At the ωB97M-V//ωB97X-D3(BJ) level, the vapour-phase abstraction Al(CH3CH(CH3)O)(CH3)2 + H → Al(CH3C(CH3)O)(CH3)2 + H2 shows a Eckart tunneling factor at the highest transition state (100 °C) of 1.2, a Eckart tunneling factor at the highest transition state (200 °C) of 1.1, a Eckart tunneling factor at the highest transition state (300 °C) of 1.1 and a Eckart tunneling factor at the highest transition state (400 °C) of 1.1. At the ωB97M-V//ωB97X-D3(BJ) level, the gas-phase reaction of Ir(acac)(cod) with SiH2Cl2 to give Ir(SiH2Cl)(acac)(cod)Cl (acac: acetylacetonate, cod: 1,5-cyclooctadiene) shows a Eckart tunneling factor at the highest transition state (100 °C) of 1, a Eckart tunneling factor at the highest transition state (200 °C) of 1, a Eckart tunneling factor at the highest transition state (300 °C) of 1 and a Eckart tunneling factor at the highest transition state (400 °C) of 1. At the ωB97M-V//ωB97X-D3(BJ) level, the gas-phase abstraction Sn(CH3)4 + Cl → Sn(CH2)(CH3)3 + HCl shows a Eckart tunneling factor at the highest transition state (100 °C) of 1, a Eckart tunneling factor at the highest transition state (200 °C) of 1, a Eckart tunneling factor at the highest transition state (300 °C) of 1 and a Eckart tunneling factor at the highest transition state (400 °C) of 1. According to ωB97M-V//ωB97X-D3(BJ), the gas-phase formation of Al(SiCl3)(CH3)2 and SiCl3CH3 from Al(CH3)3 and Si2Cl6 by silylation has a Eckart tunneling factor at the highest transition state (100 °C) of 1, a Eckart tunneling factor at the highest transition state (200 °C) of 1, a Eckart tunneling factor at the highest transition state (300 °C) of 1 and a Eckart tunneling factor at the highest transition state (400 °C) of 1. At the ωB97M-V//ωB97X-D3(BJ) level, the bimolecular gas-phase exchange Al(C2H5)3 + SiCl(CH3)3 → Al(C2H5)2Cl + Si(CH2CH3)(CH3)3 shows a Eckart tunneling factor at the highest transition state (100 °C) of 1, a Eckart tunneling factor at the highest transition state (200 °C) of 1, a Eckart tunneling factor at the highest transition state (300 °C) of 1 and a Eckart tunneling factor at the highest transition state (400 °C) of 1. According to ωB97M-V//ωB97X-D3(BJ), the gas-phase reaction Hf(CH3O)3Cp + SiH(OSiH3)3 → HfH(CH3O)3 + Si(OSiH3)3(cyclo[CHCHCHCHCH]) (second reactant: a molecular model of a hydride; surface modeled: silica) (remark: another of the model's groups binds in the highest saddle, which may lie too low) has a Eckart tunneling factor at the highest transition state (100 °C) of 1, a Eckart tunneling factor at the highest transition state (200 °C) of 1, a Eckart tunneling factor at the highest transition state (300 °C) of 1 and a Eckart tunneling factor at the highest transition state (400 °C) of 1. According to ωB97M-V//ωB97X-D3(BJ), the bimolecular gas-phase exchange WF6 + GeH4 → WHF5 + GeH3F has a Eckart tunneling factor at the highest transition state (100 °C) of 1.1, a Eckart tunneling factor at the highest transition state (200 °C) of 1, a Eckart tunneling factor at the highest transition state (300 °C) of 1 and a Eckart tunneling factor at the highest transition state (400 °C) of 1. At the ωB97M-V//ωB97X-D3(BJ) level, the gas-phase ligand exchange MeCpPtMe3 + SiCl4 → MeCpPtMe2Cl + SiCl3CH3 shows a Eckart tunneling factor at the highest transition state (100 °C) of 1, a Eckart tunneling factor at the highest transition state (200 °C) of 1, a Eckart tunneling factor at the highest transition state (300 °C) of 1 and a Eckart tunneling factor at the highest transition state (400 °C) of 1. At the ωB97M-V//ωB97X-D3(BJ) level, gas-phase abstraction from Si(CH3)4 by NH2 to form Si(CH2)(CH3)3 and NH3 shows a Eckart tunneling factor at the highest transition state (100 °C) of 9.2, a Eckart tunneling factor at the highest transition state (200 °C) of 3.8, a Eckart tunneling factor at the highest transition state (300 °C) of 2.5 and a Eckart tunneling factor at the highest transition state (400 °C) of 1.9. According to ωB97M-V//ωB97X-D3(BJ), the gas-phase protolysis Rh(CH2CHCHCH2)Cp + CH3C(O)OH → Rh(CH2CHCHCH2)(CH3C(O)O) + CpH has a Eckart tunneling factor at the highest transition state (100 °C) of 3.9, a Eckart tunneling factor at the highest transition state (200 °C) of 2.3, a Eckart tunneling factor at the highest transition state (300 °C) of 1.8 and a Eckart tunneling factor at the highest transition state (400 °C) of 1.5. According to ωB97M-V//ωB97X-D3(BJ), the homogeneous gas-phase protolytic reaction between GeCl2(NH2)2 and NH3 producing GeCl(NH2)3 and HCl has a Eckart tunneling factor at the highest transition state (100 °C) of 1, a Eckart tunneling factor at the highest transition state (200 °C) of 1, a Eckart tunneling factor at the highest transition state (300 °C) of 1 and a Eckart tunneling factor at the highest transition state (400 °C) of 1. At the ωB97M-V//ωB97X-D3(BJ) level, the homogeneous gas-phase protolytic reaction between RuCl4 and H2O2 producing Ru(OOH)Cl3 and HCl (remark: spin-contaminated) shows a Eckart tunneling factor at the highest transition state (100 °C) of 1.8, a Eckart tunneling factor at the highest transition state (200 °C) of 1.4, a Eckart tunneling factor at the highest transition state (300 °C) of 1.3 and a Eckart tunneling factor at the highest transition state (400 °C) of 1.2. At the ωB97M-V//ωB97X-D3(BJ) level, the gas-phase ligand exchange Nb(N(CH3)2)5 + Al(CH3)3 → Nb(N(CH3)2)4(CH3) + Al(N(CH3)2)(CH3)2 shows a Eckart tunneling factor at the highest transition state (100 °C) of 1, a Eckart tunneling factor at the highest transition state (200 °C) of 1, a Eckart tunneling factor at the highest transition state (300 °C) of 1 and a Eckart tunneling factor at the highest transition state (400 °C) of 1. According to ωB97M-V//ωB97X-D3(BJ), the gas-phase ligand exchange MoH2(EtCp)2 + AlH3 → MoH3(EtCp) + AlH2(EtCp) has a Eckart tunneling factor at the highest transition state (100 °C, triplet path) of 1, a Eckart tunneling factor at the highest transition state (200 °C, triplet path) of 1, a Eckart tunneling factor at the highest transition state (300 °C, triplet path) of 1 and a Eckart tunneling factor at the highest transition state (400 °C, triplet path) of 1. According to ωB97M-V//ωB97X-D3(BJ), the gas-phase protolysis Ru(acac)3 + HI → Ru(acac)2I + Hacac (Hacac: acetylacetone (enol), acac: acetylacetonate) has a Eckart tunneling factor at the highest transition state (100 °C) of 1, a Eckart tunneling factor at the highest transition state (200 °C) of 1, a Eckart tunneling factor at the highest transition state (300 °C) of 1 and a Eckart tunneling factor at the highest transition state (400 °C) of 1. According to ωB97M-V//ωB97X-D3(BJ), the bimolecular gas-phase exchange Al(CH3)2Cl + BBr3 → Al(CH3)BrCl + BBr2CH3 has a Eckart tunneling factor at the highest transition state (100 °C) of 1.1, a Eckart tunneling factor at the highest transition state (200 °C) of 1, a Eckart tunneling factor at the highest transition state (300 °C) of 1 and a Eckart tunneling factor at the highest transition state (400 °C) of 1. At the ωB97M-V//ωB97X-D3(BJ) level, the bimolecular gas-phase exchange GeH2(CH2CH3)2 + Zn(C2H5)2 → GeH(CH2CH3)3 + ZnH(C2H5) shows a Eckart tunneling factor at the highest transition state (100 °C) of 1, a Eckart tunneling factor at the highest transition state (200 °C) of 1, a Eckart tunneling factor at the highest transition state (300 °C) of 1 and a Eckart tunneling factor at the highest transition state (400 °C) of 1. At the ωB97M-V//ωB97X-D3(BJ) level, gas-phase abstraction from SiH3N(CH3)2 by CF3 to form SiH3N(CH2)(CH3) and CHF3 shows a Eckart tunneling factor at the highest transition state (100 °C) of 2.3, a Eckart tunneling factor at the highest transition state (200 °C) of 1.7, a Eckart tunneling factor at the highest transition state (300 °C) of 1.5 and a Eckart tunneling factor at the highest transition state (400 °C) of 1.3. According to ωB97M-V//ωB97X-D3(BJ), the oxidative addition RhCl(CO)(g) + HBr(g) → RhHBrCl(CO)(g) has a Eckart tunneling factor at the highest transition state (100 °C, triplet path) of 1.2, a Eckart tunneling factor at the highest transition state (200 °C, triplet path) of 1.1, a Eckart tunneling factor at the highest transition state (300 °C, triplet path) of 1.1 and a Eckart tunneling factor at the highest transition state (400 °C, triplet path) of 1.1. At the ωB97M-V//ωB97X-D3(BJ) level, the bimolecular gas-phase exchange BCl2CH2CH3 + Zn(C2H5)2 → BCl(CH2CH3)2 + Zn(C2H5)Cl shows a Eckart tunneling factor at the highest transition state (100 °C) of 1, a Eckart tunneling factor at the highest transition state (200 °C) of 1, a Eckart tunneling factor at the highest transition state (300 °C) of 1 and a Eckart tunneling factor at the highest transition state (400 °C) of 1. At the ωB97M-V//ωB97X-D3(BJ) level, the gas-phase ligand exchange Rh(hfac)(CO)2 + SiH2Cl2 → RhCl(CO)2 + SiH2ClOC(CF3)(CHC(CF3)(O)) (hfac: hexafluoroacetylacetonate) shows a Eckart tunneling factor at the highest transition state (100 °C) of 1, a Eckart tunneling factor at the highest transition state (200 °C) of 1, a Eckart tunneling factor at the highest transition state (300 °C) of 1 and a Eckart tunneling factor at the highest transition state (400 °C) of 1. At the ωB97M-V//ωB97X-D3(BJ) level, the gas-phase oxidative addition Ru(cod)(CO)2 + H2O → RuH(cod)(OH)(CO)2 (cod: 1,5-cyclooctadiene) shows a Eckart tunneling factor at the highest transition state (100 °C) of 4.1, a Eckart tunneling factor at the highest transition state (200 °C) of 2.2, a Eckart tunneling factor at the highest transition state (300 °C) of 1.7 and a Eckart tunneling factor at the highest transition state (400 °C) of 1.5. At the ωB97M-V//ωB97X-D3(BJ) level, the gas-phase protolysis Ni(CH2CHCH2)Cp + PH3 → Ni(CH2CHCH2)(PH2) + CpH shows a Eckart tunneling factor at the highest transition state (100 °C) of 1, a Eckart tunneling factor at the highest transition state (200 °C) of 1, a Eckart tunneling factor at the highest transition state (300 °C) of 1 and a Eckart tunneling factor at the highest transition state (400 °C) of 1. According to ωB97M-V//ωB97X-D3(BJ), the gas-phase protolysis SiCl2F2 + HF → SiClF3 + HCl has a Eckart tunneling factor at the highest transition state (100 °C) of 1.4, a Eckart tunneling factor at the highest transition state (200 °C) of 1.3, a Eckart tunneling factor at the highest transition state (300 °C) of 1.2 and a Eckart tunneling factor at the highest transition state (400 °C) of 1.1.